Simulation summary

Within r²SCAN, manganese diffusion by exchange with a vacancy in cubic W (space group Pm-3n, #223) (occupying the W lattice site, associated with a missing W atom) is found to have a net Bader charge of the Mn atom in the transition state of 0.24 e, a μ(Mn) at the transition state of 2.68 Bohr magnetons, a saddle-point relaxation volume of -9.3 Å^3 and a d_min(Mn-W) at the TS of 2.47 Å. Interstitial manganese (Mn_{i}) diffusion in hexagonal Pd2 Si1 (space group P-62m, #189) was studied in r²SCAN, where its QTAIM charge of Mn in the ground-state configuration equals 0.83 e, its m_Mn, lowest-energy state equals 4.07 Bohr magnetons, its ΔV_rel (ground state) equals 17.5 Å^3, its minimum Mn-Pd distance in the ground state equals 2.50 Å and its minimum Mn-Si distance in the ground state equals 2.61 Å. Within r²SCAN, an extra Mn atom in hydrogenated amorphous silicon carbonitride (SiCN:H) with 39% H (charge 0, mean over cells) (remark: the glass is a bond-switching model) is found to have a Bader net charge qB of Mn at the top of the migration barrier of 0.91 e, a total magnetic moment at the transition state of migration of 5 Bohr magnetons, a closest-atom distance from Mn in the transition-state configuration for migration of 1.74 Å and an E_strain(TS) of the amorphous host, migration of 4.16 eV.